Sc2O2IBr in C2/m
functional: DFT-HSE06
computed 1L band gap: 3.77 eV

monoclinic MnSnF4 in C2
functional: DFT-HSE06
computed 1L band gap: 5.09 eV

monoclinic MnInBr2Cl in P2_1/m
functional: DFT-HSE06
computed 1L band gap: 3.64 eV

monoclinic SiP in C2/m
functional: DFT-HSE06
computed 1L band gap: 2.59 eV

Pb2MnI6 in P-31m
functional: DFT-HSE06
computed 1L band gap: 3.38 eV

monoclinic InTeSe in P2_1/c
functional: DFT-HSE06
computed 1L band gap: 2.06 eV

orthorhombic BiAlSe3 in Ama2
functional: DFT-HSE06
computed 1L band gap: 2.47 eV

rhombohedral MgTe in R-3m
functional: r2SCAN+rVV10
computed 1L band gap: 3.45 eV
computed lowest single-layer direct bandgap: 3.68 eV
computed monolayer band gap with spin-orbit coupling: 3.19 eV

EuIF in P4/nmm
functional: DFT-HSE06
computed 1L band gap: 3.44 eV

trigonal Gd2SnI2 in P-3m1
functional: DFT-HSE06
computed 1L band gap: 0.33 eV

TiSnF6 in P2/c
functional: DFT-HSE06
computed 1L band gap: 4.69 eV

trigonal CaRe3(OH)3S4·3H2O in P-3
functional: DFT-HSE06
computed 1L band gap: 3.51 eV

triclinic Cu(AsF6)2 in P-1
functional: DFT-HSE06
computed 1L band gap: 4.88 eV

hexagonal Te in P6_3mc
functional: DFT-HSE06
computed 1L band gap: 1.05 eV

monoclinic NbNi2Te2Se in P2_1/m
functional: r2SCAN+rVV10
computed 1L band gap: 0.00 eV

monoclinic C10H8Cl2Cu2N2 in P2_1/c
functional: DFT-HSE06
computed 1L band gap: 1.42 eV